rock-salt lanthanum nitride [Fm-3m], +3% shear strain between [110] and [001] | r2SCAN | calculated smallest direct gap 0.221 eV
SnGe2SeTe2 [P3m1], +0.75% biaxial strain in the (0001) plane | GLLB-SC | calculated smallest direct gap 0.574 eV
InGaScAlO6 [R3], +1.5% uniaxial strain along [0001] | LDA | calculated smallest direct gap 2.688 eV
3C-SiC [F-43m] | HSE06@PBE | calculated smallest direct gap 5.770 eV; vs experiment: smallest direct gap 6.0 eV (cubic, 300 K)
trigonal ordered Ge0.625Si0.375 [P3m1], +1% uniaxial strain along [11-20] | GW (G₀W₀@PBE) | calculated smallest direct gap 0.749 eV
orthorhombic Hf3N2O3 [Cmcm], -2.25% uniaxial strain along [100] | PBE0@PBE | calculated smallest direct gap 5.635 eV
tetragonal Hf2GeTiO8 [P-4m2] | PBE | calculated smallest direct gap 1.396 eV
monoclinic NbVO5 [Cm], +0.8% biaxial strain in the (001) plane | HSEsol | calculated smallest direct gap 3.288 eV
rhombohedral ordered In0.5Al0.5BN2 [R3m] | LAK | calculated smallest direct gap 1.211 eV
orthorhombic OsTeSe [Pmn2_1], on the lattice of FeTeSe | WC | calculated smallest direct gap 1.131 eV
orthorhombic zinc metasilicate [Ibam] | HSE06@PBE | calculated smallest direct gap 5.462 eV
hexagonal diamond silicon [P6_3/mmc], +2.4% uniaxial strain along [0001], other dimensions held | GW (G₀W₀@LDA) | calculated smallest direct gap 1.774 eV; vs experiment: unstrained Si (phase not stated): smallest direct gap 3.4 eV (4.2 K, at Γ point)
monoclinic ZrSnS4 [P2/m], at 0.5 GPa | HSE06 | calculated smallest direct gap 1.249 eV
tetragonal SnCdO2 [P4mm] | HSE06@PBE | calculated smallest direct gap 1.506 eV
zinc-blende ZnS, +1.5% shear strain between [110] and [001] | GW (G₀W₀@LDA) | calculated smallest direct gap 3.347 eV; vs experiment: unstrained ZnS (zincblende, F-43m): band gap 3.54 eV (300 K, direct)
tetragonal niobium dioxide [I4_1/a], +1.5% biaxial strain in the (001) plane | PBE (remark: doubtful: the gap is so narrow that the bands may be crossed or inverted) | calculated smallest direct gap 0.538 eV